With r²SCAN, we obtain for Ti3Ta (Cmcm) (on the lattice of Ti3V) a calculated band gap of 0.00 eV. Experiment gives unstrained Ti3Ta (phase not stated) a band gap of 0 eV (a metal, no gap).
Calculations on NiCuBa$_{2}$Ge$_{6}$ (No. 38) (at the lattice parameters of Ba$_{2}$CuAgGe$_{6}$) with HSE yield a calculated band gap of 0.00 eV.
With r²SCAN, we obtain for PtCoGe (No. 216) a calculated band gap of 0.00 eV.
With HSE, we obtain for AlGaZn$_{2}$Ca (No. 44) (at the lattice parameters of LaZn$_{2}$GaAl) a calculated band gap of 0.00 eV.
Calculations on gallium orthoniobate (No. 82) (at the lattice parameters of GaVO$_{4}$) with HSE yield a calculated band gap of 6.43 eV.
Calculations on PbCuSc (No. 216) with HSE yield a calculated band gap of 0.00 eV.
With HSE, we obtain for Al$_{3}$Ba$_{3}$Ge$_{2}$SbO$_{14}$ (No. 150) a calculated band gap of 5.48 eV.
With HSE, we obtain for YLiSe$_{2}$ (No. 123) (at the lattice parameters of LiYS$_{2}$) a calculated band gap of 0.72 eV.
With LDA, we obtain for NbTaCN (No. 186) a calculated band gap of 0.00 eV.
Calculations on SnGaKS$_{4}$ (No. 82) (+0.75% (001) biaxial strain) with HSE yield a calculated band gap of 3.49 eV. Measurements on unstrained SnGaKS4 (cubic, Pa-3) find a band gap of 2.1 eV.
Calculations on ordered Mg$_{0.5}$Hg$_{0.5}$S (No. 26) with GLLB-SC yield a calculated band gap of 2.54 eV.
With M11-L, we obtain for AgAuZr$_{2}$ (No. 25) a calculated band gap of 0.00 eV.